Computed values

Task: estimate the r²SCAN result for an O atom (of a hydroxyl; neighbours Zn at 1.99 Å (which has 4 O), In at 2.23 Å (6 O), In at 2.35 Å (5 O); H at 0.980 Å; 0.98 Å from the defect) at interstitial H (charge -1; as a hydroxyl; nearest metals Zn at 2.2 Å, Zn at 2.2 Å, Zn at 2.6 Å, In at 2.7 Å and In at 2.9 Å) in amorphous InZnO_x (In/Zn = 1/2) (remark: such values missed their lab check; a learned potential made the glass; it may ionize in a larger cell; metals trap two of the electrons, and in HSE06 such forms are almost never as stable as charge +1).
Answer: quadrupole coupling C_Q of ¹⁷O -5.57 MHz and field-gradient asymmetry η 0.24

Q: What does HSE06 on r2SCAN geometries give for an O atom (bonded to 1 In, 1 Ga and 1 Zn; to 1 In, 1 Ga and 2 Zn without the defect; 3.14 Å from the defect) at interstitial H (charge +1; as a hydroxyl; nearest metals Zn at 2.4 Å, Zn at 2.5 Å, Zn at 2.7 Å, Zn at 2.8 Å and Ga at 3.1 Å) in amorphous InGaZnO_x (In/Ga/Zn molar ratio 3/1/2) (remark: such values missed their lab check; a learned potential made the glass)?
A: The quadrupole coupling C_Q of ¹⁷O is 5.26 MHz.

Q: What does HSE06 on r2SCAN geometries give for an O atom (bonded to 3 Ga; 2.89 Å from the defect) at interstitial H (charge -1; as a hydroxyl; nearest metals Zn at 2.4 Å, Ga at 2.4 Å, Ga at 2.4 Å, Ga at 2.5 Å and Ga at 2.7 Å) in amorphous InGaZnO_x (In/Ga/Zn molar ratio 1/4/1) (remark: such values missed their lab check; a learned potential made the glass; metals trap two of the electrons, and in HSE06 such forms are almost never as stable as charge +1; includes a lasting rearrangement of the glass)?
A: The quadrupole coupling C_Q of ¹⁷O is 5.59 MHz.

Task: estimate the LAK on r2SCAN geometries result for an O atom (bonded to 3 Ga and 1 Zn; 2.52 Å from the defect) at an O vacancy (charge +2; the missing O was bonded to 2 Ga and 1 Zn; nearest metals Zn at 1.8 Å, Ga at 2.0 Å, Ga at 2.4 Å, Ga at 3.0 Å and Zn at 3.2 Å) in amorphous GaZnO_x (Ga/Zn = 1/1) (remark: such values missed their lab check; a learned potential made the glass).
Answer: quadrupole coupling C_Q of ¹⁷O 4.07 MHz

Task: estimate the HSE06 on r2SCAN geometries result for an O atom (bonded to 1 In and 2 Ga at 1.80 to 2.18 Å) in amorphous InGaO_x (In/Ga = 1/5) (quenched structure 8, no defects) (remark: such values missed their lab check; a learned potential made the glass; the sign means little, as η is near 1).
Answer: quadrupole coupling C_Q of ¹⁷O 4.09 MHz

Q: What does LAK on r2SCAN geometries give for an O atom (bonded to 1 In, 1 Ga and 1 Zn; 2.52 Å from the defect) at an O vacancy holding one H (charge -1; as H on metal; the missing O was bonded to 2 Ga and 1 Zn; nearest metals Ga at 1.4 Å, Zn at 1.9 Å, Ga at 2.3 Å, Ga at 3.0 Å and Zn at 3.4 Å) in amorphous InGaZnO4 (a-InGaZnO4) (remark: such values missed their lab check; a learned potential made the glass; it may ionize in a larger cell; metals trap two of the electrons, and in HSE06 such forms are almost never as stable as charge +1)?
A: The quadrupole coupling C_Q of ¹⁷O is 4.22 MHz.

Task: estimate the LAK on r2SCAN geometries result for an O atom (bonded to 4 In; 3.05 Å from the defect) at an O vacancy (charge 0; the missing O was bonded to 2 In and 1 Zn; nearest metals In at 1.2 Å, In at 2.1 Å, Zn at 2.2 Å, Zn at 3.1 Å and In at 3.4 Å) in amorphous InZnO_x (In/Zn = 5/1) (remark: such values missed their lab check; a learned potential made the glass).
Answer: quadrupole coupling C_Q of ¹⁷O 3.32 MHz

Q: What does LAK on r2SCAN geometries give for an O atom (bonded to 2 In and 1 Ga; 2.87 Å from the defect) at an O vacancy holding two H (charge +2; as one H on metal and a hydroxyl; the missing O was bonded to 3 Ga; nearest metals Ga at 1.9 Å, Ga at 2.0 Å, Ga at 2.4 Å, In at 3.3 Å and Ga at 3.3 Å) in amorphous InGaO_x (In/Ga = 1/1) (remark: such values missed their lab check; a learned potential made the glass)?
A: The quadrupole coupling C_Q of ¹⁷O is 5.81 MHz.